boron nitride (BN) (F4̄3m), beryllium dopant on a boron site (BeB) by HSE (remark: a further charge may be stable; not checked against measurements) -> highest stable charge 0.00 e, lowest stable charge -1 e
pair of neutral Tc and Au atoms in vacuum, lowest electronic state found, the interaction energy over the bare nuclei's repulsion by scalar-relativistic r2SCAN (remark: not checked against measurements; r2SCAN's free Tc atom has a configuration that isn't the lowest in CCSD(T)) -> screening function (1.1 Å apart) 0.00362, screening function (1.2 Å apart) 0.00249, screening function (1.3 Å apart) 0.00171, screening function (1.4 Å apart) 0.00118, screening function (1.5 Å apart) 0.000808, screening function (1.6 Å apart) 0.000529